Calculated properties

Compound  System  Functional  Remark  Result
clean (100)-oriented TiN surface  reaction Ru(chd)(CO)3 → C9H7O3Ru* + H* (by C-H scission, on the surface's metal atoms; Ru(chd)(CO)3 = tricarbonyl(1,3-cyclohexadiene)ruthenium) at a full inhibitor layer of aniline (bound by aniline → C6H6N* + ½ H2; 4.5 per nm²), in-plane cell area 1.78 nm², pressure of the gas 10 Pa  transition-state theory on optB88-vdW//r²SCAN+rVV10  not checked against measurements; from a constrained structure, not a true saddle; with estimated vibrations  log10(k/s⁻¹) from the adsorbed state at 250 °C -33.7
clean W(110)  reaction [C6H5N]H* + MoOCl4 → [C6H5N]MoCl4(OH)* at a full inhibitor layer of aniline (bound by aniline → C6H6N* + ½ H2; 2.7 per nm²), in-plane cell area 1.48 nm², pressure of the gas 10 Pa  transition-state theory on r²SCAN+rVV10  not checked against measurements; with estimated vibrations  k_B T² d ln k/dT for the reaction from the adsorbed state at 400 °C 0.94 eV; log10 of the first-order pre-exponential factor for reaction of the adsorbed species in s⁻¹ at 400 °C 13.2; log10(k/s⁻¹) from the adsorbed state at 400 °C 6.2; log10(k_−1/s⁻¹) for the reverse step at 400 °C 12.4; log10 of the site-normalized forward reaction rate in s⁻¹ at 400 °C, treating the reaction as irreversible 4.1
amorphous HfO2 with 6.7 OH per nm²  tetrakis(ethylmethylamido)hafnium adsorbed on a full inhibitor layer of ethanol (bound by EtOH + OH* → C2H5O* + H2O; 5.9 per nm²), 1.19 nm² cell  ωB97M-V//r²SCAN+rVV10  not checked against measurements; crowded by its periodic images; one patch of a glass that a learned potential made  ΔE_ads for the molecularly adsorbed state (negative = stable) -1.08 eV
clean Ru(0001)  reaction Hf(NMe2)4 → Hf(NMe2)3* + NMe2* (Hf(NMe2)4 = tetrakis(dimethylamido)hafnium) at a full inhibitor layer of CF3C2H4SH (bound by CF3C2H4SH → C3H4SF3* + ½ H2; 5.7 per nm²), in-plane cell area 1.57 nm², pressure of the gas 10 Pa  transition-state theory on optB88-vdW//r²SCAN+rVV10  not checked against measurements; a surface atom is drawn up, over an unknown barrier; from a constrained structure, not a true saddle; the inhibitors move aside, over an unknown barrier; with estimated vibrations  log10(k/s⁻¹) from the adsorbed state at 250 °C -59.2
a-SiO2 with an OH site density of 4.1 sites/nm²  reaction [C6H5O]* + Ru(tmm)(CO)3 → [C6H5O]Ru(tmm)(CO)2* + CO (Ru(tmm)(CO)3 = tricarbonyl(trimethylenemethane)ruthenium) at a full inhibitor layer of phenol (bound by phenol + OH* → C6H5O* + H2O; 4.1 per nm²), in-plane cell area 1.45 nm², pressure of the gas 10 Pa  transition-state theory on HSE06-D3(BJ)//r²SCAN+rVV10  not checked against measurements; from a constrained structure, not a true saddle; one patch of a glass that a learned potential made; the final products' energy is unknown; the slab has a lower form; with estimated vibrations  log10 of the site-normalized net reaction rate in s⁻¹ at 150 °C, with competing channels neglected -52.9; log10 of the site-normalized net reaction rate in s⁻¹ at 250 °C, with competing channels neglected -43.1; log10 of the site-normalized net reaction rate in s⁻¹ at 350 °C, with competing channels neglected -36.4
clean Cu(100)  reaction Hf(NMe2)4 → Hf(NMe2)3* + NMe2* (Hf(NMe2)4 = tetrakis(dimethylamido)hafnium) at a full inhibitor layer of butanethiol (bound by BuSH → C4H9S* + ½ H2; 5.9 per nm²), in-plane cell area 1.01 nm², pressure of the gas 10 Pa  transition-state theory on optB88-vdW//r²SCAN+rVV10  not checked against measurements; a surface atom is drawn up, over an unknown barrier; from a constrained structure, not a true saddle; its electronic state is in doubt; with estimated vibrations  log10(k/s⁻¹) from the adsorbed state at 250 °C -25.3